Computed values

According to r2SCAN with semicore states, an O atom (bonded to 3 In at 2.09 to 2.11 Å) in amorphous InGaZnO4 of low density (4.75 g/cm³) (defect-free, quenched sample 2) (remark: such values missed their lab check; a learned potential made the glass) has a C_Q(¹⁷O) of 4.18 MHz.
At the r2SCAN+rVV10 level, trichloro(cyclopentadienyl)hafnium adsorbed on amorphous SiO2 with 4.1 OH per nm² (1.45 nm² cell) (remark: not checked against measurements; one patch of a glass that a learned potential made; the slab has a lower form) shows a molecular adsorption energy (negative if bound) of -1.14 eV.
At the transition-state theory on optB88-vdW//r2SCAN+rVV10 level, the reaction O-H* + Hf(OtBu)4 → O-Hf(OtBu)3* + tBuOH (Hf(OtBu)4 = tetrakis(tert-butoxo)hafnium) at a full inhibitor layer of trimethoxy(propyl)silane (bound by Si(nPr)(OMe)3 + H* → SiC5H13O2* + CH4O; 2.5 per nm²), less one molecule per cell, on amorphous HfO2 with 6.7 OH/nm² (lateral cell area 1.19 nm², under 10 Pa of gas) (remark: not checked against measurements; crowded by its periodic images; from a constrained structure, not a true saddle; one patch of a glass that a learned potential made; the top may be a constrained point on the way into the layer; with estimated vibrations) shows a log10 of the net turnover frequency in s⁻¹ at 150 °C, neglecting competing reactions of -3.6, a log10 of the net turnover frequency in s⁻¹ at 250 °C, neglecting competing reactions of -3.8 and a log10 of the net turnover frequency in s⁻¹ at 350 °C, neglecting competing reactions of -4.5.
At the rev-vdW-DF2 level, adsorbed CH2C(O)CHC(CH2)O on Ru(10-11) shows a net adsorbate charge (Bader partitioning of the electron density) of -1.16 e, an adsorption-induced work function shift Δφ for a surface area of 0.93 nm² per adsorbate of -0.47 eV and an ω_max of the adsorbate (harmonic) of 3111 cm⁻¹.
According to r2SCAN+rVV10, NiCp2 adsorbed on Si(100)-(2×1), with one OH and one H on each dimer, and every OH on the same side of the row (associative (non-dissociative) adsorption at 0.85 nm⁻²) (remark: at best metastable, as a reacted form is lower in r2SCAN+rVV10) has a minimum nonbonded C(ads)···H(surf) distance of 2.46 angstrom and a largest Δd(Ni-C) on adsorption of -0.012 angstrom.
At the r2SCAN+rVV10 level, the reaction F* + MoOCl4 → Cl* + MoOFCl3 on fluorine-functionalized amorphous Al2O3 at a coverage of 7.2 F/nm² (simulation cell cross-section 1.11 nm²) (remark: one patch of a glass that a learned potential made; the slab has a lower form) shows a Bader charge of the reacting Al atom at the transition state of 2.59 e, a Bader charge of the reacting F atom at the transition state of -0.81 e, a Bader charge of the reacting Mo atom at the transition state of 2.48 e and a Bader charge of the reacting Cl atom at the transition state of -0.80 e.